Calculated properties

tetragonal Y3Bi2Te (I4/mmm) | the Boltzmann equation for a metal (on r2SCAN's electron-phonon coupling, with PBEsol's spin-orbit correction) | r2SCAN electron mean free path at room temperature, including any spin-orbit correction 10.0 nm | ρ_ph(300 K) from r2SCAN with any SOC correction 27.23 micro-ohm cm | ρ(300 K) for 8 nm × 8 nm wire (r2SCAN, SOC-corrected where applicable) 45.7 micro-ohm cm | Drude momentum relaxation time of electrons at room temperature in r2SCAN, with any spin-orbit coupling correction included 13.1 fs | resistivity anisotropy ρ_max/ρ_min (r2SCAN, with any spin-orbit correction) 1.06 | lowest principal value of ρ_e-ph at room temperature from r2SCAN with any correction for spin-orbit interaction 26.13 micro-ohm cm
orthorhombic Sc3GeSe2 (Immm) | phonons alone in r2SCAN, at 300 K | r2SCAN electron mean free path at room temperature, including any spin-orbit correction 10.3 nm | ρ_ph(300 K) from r2SCAN with any SOC correction 19.64 micro-ohm cm
cubic HfOs (Pm-3m) | the Boltzmann equation for a metal (on r2SCAN's electron-phonon coupling, with PBEsol's spin-orbit correction) | r2SCAN electron mean free path at room temperature, including any spin-orbit correction 78.4 nm | electron-phonon resistivity ρ_e-ph at room temperature 4.64 micro-ohm cm | ρ(300 K) for 8 nm × 8 nm wire (r2SCAN, SOC-corrected where applicable) 37.8 micro-ohm cm | Drude momentum relaxation time of electrons at room temperature in r2SCAN, with any spin-orbit coupling correction included 76.4 fs | resistivity anisotropy ρ_max/ρ_min (r2SCAN, with any spin-orbit correction) 1.00 | lowest principal value of ρ_e-ph at room temperature from r2SCAN with any correction for spin-orbit interaction 4.64 micro-ohm cm
CrB-type ZrSi | phonons alone in r2SCAN, at 300 K | r2SCAN electron mean free path at room temperature, including any spin-orbit correction 18.6 nm | electron-phonon resistivity ρ_e-ph at room temperature 13.42 micro-ohm cm; vs measured: ZrSi (phase not stated): resistivity = 49 μΩ cm (298 K)
Sc5SiSe5 (C2/m) | phonons alone in r2SCAN, at 300 K | r2SCAN electron mean free path at room temperature, including any spin-orbit correction 12.3 nm | electron-phonon resistivity ρ_e-ph at room temperature 27.95 micro-ohm cm
monoclinic ZrTe3 (P2_1/m) | the Boltzmann equation for a metal (on r2SCAN's electron-phonon coupling, with PBEsol's spin-orbit correction) | r2SCAN electron mean free path at room temperature, including any spin-orbit correction 4.2 nm | ρ_ph(300 K) from r2SCAN with any SOC correction 131.62 micro-ohm cm | ρ(300 K) for 8 nm × 8 nm wire (r2SCAN, SOC-corrected where applicable) 79.1 micro-ohm cm | Drude momentum relaxation time of electrons at room temperature in r2SCAN, with any spin-orbit coupling correction included 5.9 fs | ratio of the largest to the smallest principal resistivity 39.12 | ρ_ph(300 K) along the most conductive axis 72.13 micro-ohm cm
orthorhombic Ti5Rh6Cu (Immm) | phonons alone in r2SCAN, at 300 K | r2SCAN electron mean free path at room temperature, including any spin-orbit correction 2.2 nm | electron-phonon resistivity ρ_e-ph at room temperature 92.84 micro-ohm cm
tetragonal YIr3P (I4mm) | the Boltzmann equation for a metal (on r2SCAN's electron-phonon coupling, with PBEsol's spin-orbit correction) | r2SCAN electron mean free path at room temperature, including any spin-orbit correction 4.5 nm | ρ_ph(300 K) from r2SCAN with any SOC correction 42.13 micro-ohm cm | ρ(300 K) for 8 nm × 8 nm wire (r2SCAN, SOC-corrected where applicable) 45.9 micro-ohm cm | Drude transport lifetime τ_tr at room temperature 10.7 fs | resistivity anisotropy ρ_max/ρ_min (r2SCAN, with any spin-orbit correction) 2.14 | lowest principal value of ρ_e-ph at room temperature from r2SCAN with any correction for spin-orbit interaction 34.64 micro-ohm cm
rhombohedral Sc3Te4 (R3m) | the Boltzmann equation for a metal (on r2SCAN's electron-phonon coupling, with PBEsol's spin-orbit correction) | r2SCAN electron mean free path at room temperature, including any spin-orbit correction 3.7 nm | ρ_ph(300 K) from r2SCAN with any SOC correction 118.91 micro-ohm cm | ρ(300 K) for 8 nm × 8 nm wire (r2SCAN, SOC-corrected where applicable) 99.4 micro-ohm cm | Drude momentum relaxation time of electrons at room temperature in r2SCAN, with any spin-orbit coupling correction included 9.8 fs | ratio of the largest to the smallest principal resistivity 205.09 | ρ_ph(300 K) along the most conductive axis 79.47 micro-ohm cm
orthorhombic Sc2Pt (Pnma) | the Boltzmann equation for a metal (on r2SCAN's electron-phonon coupling, with PBEsol's spin-orbit correction) | r2SCAN electron mean free path at room temperature, including any spin-orbit correction 1.6 nm | ρ_ph(300 K) from r2SCAN with any SOC correction 181.08 micro-ohm cm | ρ(300 K) for 8 nm × 8 nm wire (r2SCAN, SOC-corrected where applicable) 148.9 micro-ohm cm | Drude transport lifetime τ_tr at room temperature 8.3 fs | resistivity anisotropy ρ_max/ρ_min (r2SCAN, with any spin-orbit correction) 2.24 | lowest principal value of ρ_e-ph at room temperature from r2SCAN with any correction for spin-orbit interaction 132.34 micro-ohm cm
cubic NaAc3Se4 (Pm-3m) | the Boltzmann equation for a metal (on r2SCAN's electron-phonon coupling, with PBEsol's spin-orbit correction) | r2SCAN electron mean free path at room temperature, including any spin-orbit correction 11.3 nm | electron-phonon resistivity ρ_e-ph at room temperature 22.45 micro-ohm cm | ρ(300 K) for 8 nm × 8 nm wire (r2SCAN, SOC-corrected where applicable) 40.3 micro-ohm cm | Drude momentum relaxation time of electrons at room temperature in r2SCAN, with any spin-orbit coupling correction included 12.9 fs | resistivity anisotropy ρ_max/ρ_min (r2SCAN, with any spin-orbit correction) 1.00 | lowest principal value of ρ_e-ph at room temperature from r2SCAN with any correction for spin-orbit interaction 22.45 micro-ohm cm
rhombohedral Y4P3 (R-3m) | phonons alone in r2SCAN, at 300 K | r2SCAN electron mean free path at room temperature, including any spin-orbit correction 14.2 nm | electron-phonon resistivity ρ_e-ph at room temperature 30.52 micro-ohm cm